low-density non-crystalline InGaZnO$_4$ (mass density 4.75 g/cm³), Ga atom (neighbours O at 1.87, 1.90 and 1.92 Å; nearest metal Ga at 2.81 Å; 1.77 Å from the defect) with the most spin in its sphere at an O vacancy (charge +1; the missing O was bonded to 1 Ga and 2 Zn; nearest metals Ga at 1.8 Å, Zn at 2.6 Å, Zn at 2.8 Å, In at 3.0 Å and Ga at 3.7 Å); HSE06 on r2SCAN geometries (remark: not checked against measurements; a learned potential made the glass; this method's Ga and In couplings were 30 to 70% too small in two measured radicals; the isotropic part lacks core polarization; this form is never the stable one in HSE06); A$_{iso}$(⁶⁹Ga) 3039 MHz; principal value of A(⁶⁹Ga) with the smallest magnitude 2962 MHz; principal ⁶⁹Ga hyperfine coupling constant of intermediate magnitude 2964 MHz; ⁶⁹Ga HFC tensor principal value of greatest magnitude 3189 MHz
non-crystalline Ga$_2$O$_3$, Ga atom (neighbours O at 1.91, 1.94, 1.94, 2.00 and 2.08 Å; nearest metal Ga at 2.84 Å; 5.34 Å from the defect) at interstitial H (charge 0; as a hydroxyl; nearest metals Ga at 2.2 Å, Ga at 2.6 Å, Ga at 2.7 Å, Ga at 2.7 Å and Ga at 2.7 Å); HSE06 on r2SCAN geometries (remark: not checked against measurements; a learned potential made the glass; this method's Ga and In couplings were 30 to 70% too small in two measured radicals; the isotropic part lacks core polarization; this form is never the stable one in HSE06); A$_{iso}$(⁶⁹Ga) 76.6 MHz; principal value of A(⁶⁹Ga) with the smallest magnitude 74.0 MHz; principal ⁶⁹Ga hyperfine coupling constant of intermediate magnitude 74.4 MHz; ⁶⁹Ga HFC tensor principal value of greatest magnitude 81.3 MHz